At the binary-encounter-Bethe (BEB) theory on Hartree-Fock orbitals with an ωB97M-V threshold level, gaseous GeMe3Et (name: ethyltrimethylgermane) (remark: not checked against measurements) shows a total electron ionization cross section at 10 eV of 0.0585 Å², a total electron ionization cross section at 12 eV of 0.595 Å², a total electron ionization cross section at 15 eV of 2.01 Å², a total electron ionization cross section at 20 eV of 6.25 Å², a total electron ionization cross section at 30 eV of 12.2 Å² and a total electron ionization cross section at 50 eV of 17.0 Å².
At the r²SCAN level, an O atom (bonded to 4 In; 2.95 Å from the defect) at an O vacancy (charge +2; the missing O was bonded to 3 In and 1 Zn; nearest metals In at 2.2 Å, In at 2.6 Å, Zn at 2.7 Å, In at 2.7 Å and In at 3.3 Å) in a-InGaZnO (In:Ga:Zn = 2:1:1) (remark: not checked against measurements; a learned potential made the glass; includes a lasting rearrangement of the glass; without the cell's charged background, about 0.2 eV higher per unit of positive charge; with the core hole its sign may differ) shows an O 1s binding energy shift without final-state effects, relative to the O average in the defect-free film of 0.77 eV and a defect-induced initial-state shift in the O 1s binding energy of the same atom of 0.02 eV.
According to GGA-PBEsol, Cd-doped monoclinic HfO₂ (P21/c) with Cd on 6.25% of cation sites and charge-compensating vacancies on 3.12% of O sites (stress-free, one quasi-random Hf30Cd2O62 cell) has a mean static relative permittivity at constant strain of 17.9, a smallest principal value of εr^S (static) of 15.4, an intermediate principal clamped static permittivity ε^S of 18.7 and a maximum principal static dielectric constant, strain-clamped of 19.8.
According to transition-state theory on optB88-vdW//r2SCAN+rVV10, the reaction [C5HF6O2]* + RuO4 → [C5HF6O2]O2RuO2* at a full inhibitor layer of hexafluoroacetylacetone (enol) (bound by Hhfac → C5HO2F6* + ½ H2; 2.5 per nm²) on clean Ru(0001) (1.57 nm² cell, gas at 10 Pa) (remark: not checked against measurements; the product can fall back, so it assumes a further step that takes 1 s; with estimated vibrations) has a base-10 logarithm of the per-site net rate in s⁻¹ at 150 °C, assuming no competing reactions of -9.9, a base-10 logarithm of the per-site net rate in s⁻¹ at 250 °C, assuming no competing reactions of -10.5 and a base-10 logarithm of the per-site net rate in s⁻¹ at 350 °C, assuming no competing reactions of -10.9.
At the DD-PBE0 on HSE06 geometries level, As on Si's site next to C on O's site in α-quartz SiO2 in P3221 (charge 0, spin 1/2, about C1 symmetry, nucleus: As with 2 O at 1.79 to 1.80 Å and 1 C at 1.89 Å, part of the defect, 1.89 Å from the atom with the most spin) shows a ⁷⁵As nuclear quadrupole coupling constant of -315 MHz and an atomic spin population (Voronoi partitioning) of 0.016 electrons.
At the GGA-PBEsol level, a TiO₂/HfO₂ superlattice (rutile phase, (100) stacking) (3 and 3 cation planes in turn, stress-free, space group P2, the ideal rutile cell's axes) (remark: the same calculation in PBEsol on the r2SCAN+rVV10 structure missed its lab check) shows an aa component of the electronic dielectric tensor of 5.55, a clamped-ion permittivity along the b axis of 5.71 and a clamped-ion dielectric constant in the c direction of 6.01.
At the HSE06 level, wurtzite AlN with Ca on 25% of the cation sites and Si on 25% of the cation sites (stress-free, one quasi-random Al24Ca12Si12N48 cell) shows a longitudinal acoustic velocity along c (open circuit) of 9.14 km s⁻¹.
According to optB88-vdW//rev-vdW-DF2, SiBrCl* → SiCl* + Br* on C49 TiSi₂(021) (Si-terminated, a < c < b setting) (remark: not checked against measurements) has a surface reaction energy ΔE, each adsorbate in its own cell of -0.67 eV.
At the LC-ωPBE-D3(BJ)/SMD//B3LYP-D4 level, the reaction SiH₂(OH)-SiF₃ + OH⁻ (Si-Si cleavage, aqueous, Si cluster model) (3 further explicit waters, etchant at 1 mol/L, an alternative to the lowest path found, direct path with no adduct) (remark: this method missed its lab check) shows a Gibbs free energy barrier at 25 °C (largest rise from the reactants or any preceding minimum) of 54.2 kJ mol⁻¹.
At the r2SCAN+rVV10 level, ZrCl4 adsorbed on fluorinated bixbyite In2O3(111), with 3.4 bridging F per nm² (coverage 0.56 per nm², intact) (remark: a bond of the surface opens) shows a shortest Cl-In bond length between adsorbate and surface of 2.61 Å, a shortest Zr-O bond length between adsorbate and surface of 2.19 Å, a shortest Zr-F bond length between adsorbate and surface of 2.00 Å and a maximum adsorption-induced Zr–Cl bond length change of 0.288 Å.
At the GGA-PBEsol level, wurtzite GaN alloyed with La at 16.7% of the cation sites ((0001) film at -3% biaxial strain, one quasi-random Ga40La8N48 cell) (remark: not checked against measurements) shows a longitudinal acoustic velocity along c (open circuit) of 6.88 km s⁻¹.
According to PBEsol ΔSCF on r2SCAN geometries, the Vac_{O}–Hᵢ complex in cuprous oxide in Pn-3m, cubic (charge -1, atom: Cu with 1 H at 1.71 Å, 1 O at 2.00 Å and 3 Cu at 2.38 to 2.49 Å, 1.4 Å from the defect) (remark: such values missed their lab check, which had only other elements) has an EB(Cu 2p) − EB(Cu 2p, perfect crystal) of -0.72 eV.